With r2SCAN+rVV10, we obtain for CaF2 in P42/mnm (no spin) a density of 2.76 g/cm³ and a cohesive energy of 5.52 eV/atom. Experimentally, CaF2 (Fm-3m) has a density of 3.18 g/cm³ (natural) and a cohesive energy of 1548 kJ/mol (enthalpy of atomization).